{"compound": "NiAl3", "space_group": "Pnma", "system": "vacancy-mediated Ni self-diffusion jump, 4.07 Å jump with fractional vector 0.26, 0.5, 0.11", "method": "r2SCAN", "remark": "not checked against measurements; the jump passes through an intermediate minimum", "energy barrier Eb [eV]": 2.87}
{"compound": "dried non-crystalline SiO2 featuring exposed, strained Si sites and free OH groups at an areal density of 1.4 nm⁻²", "system": "reaction SiMe3(NMe2) → SiMe3* + NMe2* (opening one of the surface's Si-O bonds; SiMe3(NMe2) = (dimethylamino)trimethylsilane), 1.45 nm² cell", "method": "ωB97M-V//r²SCAN+rVV10 with a CCSD(T) cluster correction", "remark": "not checked against measurements; one patch of a glass that a learned potential made; the slab has a lower form", "reaction energy to the adsorbed products, relative to the separated reactants [eV]": -3.65}
{"compound": "CH adlayer on Si-terminated NbSi2(10-12)", "system": "1.53 nm² cell", "method": "r²SCAN+rVV10//rev-vdW-DF2", "remark": "not checked against measurements", "E_f per adsorbate at 0.7 nm⁻² (average, referenced to CH4(g) and H2(g)) [eV]": 0.79, "E_f per adsorbate at 2.0 nm⁻² (average, referenced to CH4(g) and H2(g)) [eV]": 0.81, "E_f per adsorbate at 3.9 nm⁻² (average, referenced to CH4(g) and H2(g)) [eV]": 1.06, "E_f per adsorbate at 5.9 nm⁻² (average, referenced to CH4(g) and H2(g)) [eV]": 1.16}
{"compound": "CH3CHCH2 adsorbate on the Si termination of hexagonal MoSi2(10-11)", "method": "detailed balance with unit sticking on optB88-vdW//rev-vdW-DF2", "remark": "the same calculation in rev-vdW-DF2 missed its lab check on binding energies", "log10 of the thermal desorption rate constant k_des in s⁻¹ at 200 °C": 4.0, "log10 of the thermal desorption rate constant k_des in s⁻¹ at 300 °C": 6.4, "log10 of the thermal desorption rate constant k_des in s⁻¹ at 400 °C": 8.1}
{"compound": "reaction of Hf(OH)3(OAl(OH)2(H2O)) with HF in water to yield Al(OH)3(H2O) and HfF(OH)3", "system": "undissociated molecules at 1 mol/L in pure water, no explicit solvent", "method": "r²SCAN-D4/SMD//B3LYP-D4", "remark": "checked against only a few measurements; the continuum hydrates HF too weakly", "Gibbs free energy of reaction at 25 °C [kJ/mol]": -40.4}
{"compound": "chromium adatom on molybdenum (110)", "method": "transition-state theory on r²SCAN+rVV10", "remark": "this method missed its lab check on barriers; functionals disagree on its spin", "adatom hop rate per path along the easy diffusion direction at 25 °C [s⁻¹]": 1.7e+07, "adatom hop rate per path along the easy diffusion direction at 100 °C [s⁻¹]": 1.9e+08, "adatom hop rate per path along the easy diffusion direction at 250 °C [s⁻¹]": 2.9e+09, "adatom hop rate per path along the easy diffusion direction at 400 °C [s⁻¹]": 1.3e+10}
{"compound": "gas-phase ion-pair formation e⁻ + TeMe → Te⁻ + CH3⁺ + e⁻", "method": "CCSD(T)//ωB97X-D3(BJ)", "remark": "not checked against measurements", "thermochemical reaction threshold ΔE(0 K) [eV]": 10.13}
{"compound": "interstitial nitrogen impurity just beneath the (0001) face of ruthenium", "system": "the most weakly bound atom of an adsorbed layer of 10.5 N atoms/nm² (6 per cell), with the others left on the surface, most stable site up to 2.15 Å deep", "method": "rev-vdW-DF2", "largest shift in a host atom's position caused by all nitrogen atoms in the cell [Å]": 0.77, "substrate distortion energy E_dist per cell from all nitrogen atoms combined [eV]": 2.92}
{"compound": "GaN(0001), with NH2 on three in four of the top Ga atoms and NH3 on the rest", "system": "band of the rock of NH3 bonded to Ga (mixed with the rock of NH2 bonded to Ga; wag of NH2 bonded to Ga; the lower in wavenumber of 2 such; 5 modes per cell), 1.0 nm² cell", "method": "r²SCAN+rVV10", "remark": "the slab has an unscreened polarization field", "intensity-weighted mean harmonic frequency [1/cm]": 884, "harmonic freq. (deuterated, H → D) [1/cm]": 657}
{"compound": "bixbyite In2O3", "space_group": "Ia-3", "system": "interstitial oxygen (O_i), net spin 1 μB at charge -1 and 0 μB at charge -2", "method": "HSE06", "remark": "one charge is never the lowest (negative U); the host also self-traps holes; from an extrapolated curve; such barriers missed their lab check, and real ones can be far lower", "hole capture barrier Eb (classical, CCD, initial charge state q = -2) [eV]": 0.36}
{"compound": "ZnGaInO4", "space_group": "P2/m", "system": "gallium-site aluminum neighboring a zinc vacancy (Al_Ga–V_Zn), Ga and Zn ordered in rows, charge -2", "method": "r2SCAN", "remark": "such values missed their lab check, which had only other elements", "ΔEB(Zn 2p) w.r.t. perfect bulk (initial-state approx., 1 atom, 2.5 Å from defect center) [eV]": -0.84, "ΔEB(Zn 2p) w.r.t. perfect bulk (initial-state approx., 1 atom, 2.8 Å from defect center) [eV]": -0.70, "ΔEB(Ga 2p) w.r.t. perfect bulk (initial-state approx., 1 atom, 3.5 Å from defect center) [eV]": -0.92, "ΔEB(Zn 2p) w.r.t. perfect bulk (initial-state approx., 1 atom, 3.6 Å from defect center) [eV]": -0.54, "initial-state ΔEB(Ga 2p), defective minus perfect crystal, for a single atom 4.2 Å from the defect centre (lower signed value of 2 site types there) [eV]": -0.91, "Ga 2p BE(defective) − BE(pristine), initial state only, single atom, higher-valued of 2 kinds of site at 4.2 Å from the defect centre [eV]": -0.45}
{"compound": "an O vacancy near the interface of amorphous Al2O3 on amorphous InGaZn4O7", "system": "5.2 Å into the amorphous Al2O3 from interface 1, at a site bonded to 3 Al, Fermi level at the VBM of amorphous InGaZn4O7, against O2 molecules", "method": "r2SCAN", "remark": "one site in one model; a nearby site is lower; a lower state of another sort isn't counted; includes a wider rearrangement of the stack; not converged with the cell's size; a lower structure may be missing; not checked against measurements", "E^f (q = +2) [eV]": 0.75}
{"compound": "Si", "space_group": "Fd-3m", "system": "Si knock-on, bonded to 4 Si, 144-atom cell at 0 K, kicked about 3° off [110], 37° from pointing at a bonded neighbour, on a line that passes 0.2 Å from the Si atom 3.8 Å ahead, one trajectory after a recoil of 14.3 eV", "method": "HSE06 on r²SCAN geometries", "remark": "not checked against measurements", "trajectory maximum of E_pot − E_pot(perfect crystal) [eV]": 12.99}
{"compound": "Pb-doped Ge (Fd-3m, 3.12 at.% substitutional Pb, 1.4×10²¹ cm⁻³)", "system": "periodic array of neutral dopants, at the undoped r2SCAN lattice, site symmetry -43m", "method": "r2SCAN", "remark": "not checked against measurements", "⟨dNN⟩ around Pb [Å]": 2.634, "off-centre displacement of lead [Å]": 0.00, "mean NN distance dNN of the replaced atom (undoped host) [Å]": 2.458}
{"compound": "isolated neutral K–Ag atom pair", "system": "lowest electronic state found, spin-unrestricted", "method": "scalar-relativistic CCSD(T)", "remark": "unlike r2SCAN's", "N↑ − N↓ at 0.4 Å separation": 2, "N↑ − N↓ at 0.45 Å separation": 2}
{"compound": "the reaction Ta(NH2)I4* → Ta(HI)(NH)I3* on N-terminated ε-TaN(10-11)", "method": "harmonic transition-state theory on optB88-vdW//rev-vdW-DF2", "remark": "the same calculation in rev-vdW-DF2 missed its lab check on barriers; the barrier may be far too high, as the path may not begin at the reactant's lowest pose; only an estimate, as no saddle converged; a reactant or product has no intact minimum", "log10 k_fwd (s⁻¹) at 200 °C": -18.2, "log10 k_fwd (s⁻¹) at 300 °C": -12.5, "log10 k_fwd (s⁻¹) at 400 °C": -8.5}